DFT results

the second transition state in the aqueous cleavage of the Ge-N bond of Ge(OH)3-NHGeH3 (a cluster model of germanium oxynitride) by OH⁻ (3 further explicit waters, etchant at 1 mol/L, associative path; at this point: H transfer) was studied in ωB97M-V/SMD//B3LYP-D4, where its Ge-N Wiberg bond order (bond to the leaving group) equals 0.62, its charge of the central Ge in Knizia's intrinsic atomic orbital scheme equals 1.67 e and its q_IAO(leaving N) equals -0.92 e. the second transition state in the aqueous cleavage of the Ge-N bond of Ge(OH)3-NHGeH3 (a cluster model of germanium oxynitride) by acid hydrolysis with H3O⁺ (3 further explicit waters, etchant at 1 mol/L, associative path; at this point: H transfer) was studied in ωB97M-V/SMD//B3LYP-D4, where its Ge-N Wiberg bond order (bond to the leaving group) equals 0.50, its charge of the central Ge in Knizia's intrinsic atomic orbital scheme equals 1.72 e and its q_IAO(leaving N) equals -0.86 e. Within ωB97M-V/SMD//B3LYP-D4, the intermediate in the aqueous cleavage of the Ge-N bond of Ge(OH)3-NHGeH3 (a cluster model of germanium oxynitride) by H3PO4 (3 further explicit waters, etchant at 1 mol/L, associative path; at this point: adduct) is found to have a Ge-N Wiberg bond order (bond to the leaving group) of 0.50, a charge of the central Ge in Knizia's intrinsic atomic orbital scheme of 1.69 e and a q_IAO(leaving N) of -0.86 e. the first transition state in the aqueous cleavage of the Ge-N bond of Ge(OH)3-NHGe(OH)3 (a cluster model of the oxidised surface of a nitride of Ge) by HF2⁻ (3 further explicit waters, etchant at 1 mol/L, associative path; at this point: Ge-F forms) was studied in ωB97M-V/SMD//B3LYP-D4, where its Ge-N Wiberg bond order (bond to the leaving group) equals 0.83, its charge of the central Ge in Knizia's intrinsic atomic orbital scheme equals 1.72 e, its q_IAO(leaving N) equals -1.09 e and its WBI(Ge–F, forming) equals 0.14. Within ωB97M-V/SMD//B3LYP-D4, the first transition state in the aqueous cleavage of the Ge-N bond of Ge(OH)3-NHGeH3 (a cluster model of germanium oxynitride) by H3PO4 (3 further explicit waters, etchant at 1 mol/L, associative path; at this point: Ge-O forms) is found to have a Ge-N Wiberg bond order (bond to the leaving group) of 0.63, a charge of the central Ge in Knizia's intrinsic atomic orbital scheme of 1.73 e, a q_IAO(leaving N) of -0.85 e and a WBI(Ge–O, forming) of 0.06. the fourth transition state in the aqueous cleavage of the Ge-N bond of Ge(OH)3-NH2 (a cluster model of the oxidised surface of a nitride of Ge) by F⁻ (3 further explicit waters, etchant at 1 mol/L, associative path; at this point: Ge-N breaks) was studied in ωB97M-V/SMD//B3LYP-D4, where its Ge-N Wiberg bond order (bond to the leaving group) equals 0.10, its charge of the central Ge in Knizia's intrinsic atomic orbital scheme equals 1.73 e and its q_IAO(leaving N) equals -0.84 e. the first intermediate in the aqueous cleavage of the Ge-N bond of Ge(OH)3-NH2 (a cluster model of the oxidised surface of a nitride of Ge) by acid hydrolysis with H3O⁺ (3 further explicit waters, etchant at 1 mol/L, associative path; at this point: adduct) was studied in ωB97M-V/SMD//B3LYP-D4, where its Ge-N Wiberg bond order (bond to the leaving group) equals 0.49, its charge of the central Ge in Knizia's intrinsic atomic orbital scheme equals 1.72 e and its q_IAO(leaving N) equals -0.74 e. Within ωB97M-V/SMD//B3LYP-D4, the first transition state in the aqueous cleavage of the Ge-N bond of Ge(OH)3-NHGe(OH)3 (a cluster model of the oxidised surface of a nitride of Ge) by HF with H3O⁺ (3 further explicit waters, etchant at 1 mol/L, its parts already together, associative path; at this point: Ge-F forms) is found to have a Ge-N Wiberg bond order (bond to the leaving group) of 0.58, a charge of the central Ge in Knizia's intrinsic atomic orbital scheme of 1.76 e, a q_IAO(leaving N) of -0.89 e and a WBI(Ge–F, forming) of 0.11. the third intermediate in the aqueous cleavage of the Ge-N bond of Ge(OH)3-NHGe(OH)3 (a cluster model of the oxidised surface of a nitride of Ge) by F⁻ (3 further explicit waters, etchant at 1 mol/L, associative path; at this point: adduct) was studied in ωB97M-V/SMD//B3LYP-D4, where its Ge-N Wiberg bond order (bond to the leaving group) equals 0.38, its charge of the central Ge in Knizia's intrinsic atomic orbital scheme equals 1.70 e, its q_IAO(leaving N) equals -0.90 e and its bond order (Wiberg) of the new Ge–F linkage equals 0.47. the second transition state in the aqueous cleavage of the Ge-N bond of Ge(OH)3-NHGe(OH)3 (a cluster model of the oxidised surface of a nitride of Ge) by acid hydrolysis with H3O⁺ (3 further explicit waters, etchant at 1 mol/L, associative path; at this point: Ge-N breaks and H transfer) was studied in ωB97M-V/SMD//B3LYP-D4, where its Ge-N Wiberg bond order (bond to the leaving group) equals 0.08, its charge of the central Ge in Knizia's intrinsic atomic orbital scheme equals 1.78 e and its q_IAO(leaving N) equals -0.96 e. Within ωB97M-V/SMD//B3LYP-D4, the first transition state in the aqueous cleavage of the Ge-N bond of Ge(OH)3-NH2 (a cluster model of the oxidised surface of a nitride of Ge) by acid hydrolysis with H3O⁺ (3 further explicit waters, etchant at 1 mol/L, associative path; at this point: Ge-O forms) is found to have a Ge-N Wiberg bond order (bond to the leaving group) of 0.59, a charge of the central Ge in Knizia's intrinsic atomic orbital scheme of 1.76 e, a q_IAO(leaving N) of -0.74 e and a WBI(Ge–O, forming) of 0.07. the third transition state in the aqueous cleavage of the Ge-N bond of Ge(OH)3-NH2 (a cluster model of the oxidised surface of a nitride of Ge) by HF2⁻ (3 further explicit waters, etchant at 1 mol/L, associative path; at this point: Ge-N breaks) was studied in ωB97M-V/SMD//B3LYP-D4, where its Ge-N Wiberg bond order (bond to the leaving group) equals 0.10, its charge of the central Ge in Knizia's intrinsic atomic orbital scheme equals 1.77 e and its q_IAO(leaving N) equals -0.84 e. Within ωB97M-V/SMD//B3LYP-D4, the second intermediate in the aqueous cleavage of the Ge-N bond of Ge(OH)3-NH2 (a cluster model of the oxidised surface of a nitride of Ge) by H2O2 (keeping its O-O bond) (3 further explicit waters, etchant at 1 mol/L, associative path; at this point: adduct) is found to have a Ge-N Wiberg bond order (bond to the leaving group) of 0.47, a charge of the central Ge in Knizia's intrinsic atomic orbital scheme of 1.67 e and a q_IAO(leaving N) of -0.75 e. Within ωB97M-V/SMD//B3LYP-D4, aqueous Ge(OH)3-NHGe(OH)3 (before any attack on the bond shown by the dash) is found to have a Ge-N Wiberg bond order (bond to the leaving group) of 0.82, a charge of the central Ge in Knizia's intrinsic atomic orbital scheme of 1.75 e, a q_IAO(leaving N) of -1.10 e, a HOMO energy level (E_HOMO) of -10.398 eV and a LUMO energy (may be a diffuse state) of 0.372 eV. Within ωB97M-V/SMD//B3LYP-D4, the fourth transition state in the aqueous cleavage of the Ge-N bond of Ge(OH)3-NHGe(OH)3 (a cluster model of the oxidised surface of a nitride of Ge) by F⁻ (3 further explicit waters, etchant at 1 mol/L, associative path; at this point: Ge-N breaks) is found to have a Ge-N Wiberg bond order (bond to the leaving group) of 0.04, a charge of the central Ge in Knizia's intrinsic atomic orbital scheme of 1.76 e and a q_IAO(leaving N) of -0.98 e. the second intermediate in the aqueous cleavage of the Ge-N bond of Ge(OH)3-NHGeH3 (a cluster model of germanium oxynitride) by HF2⁻ (3 further explicit waters, etchant at 1 mol/L, associative path; at this point: adduct) was studied in ωB97M-V/SMD//B3LYP-D4, where its Ge-N Wiberg bond order (bond to the leaving group) equals 0.44, its charge of the central Ge in Knizia's intrinsic atomic orbital scheme equals 1.72 e and its q_IAO(leaving N) equals -0.85 e.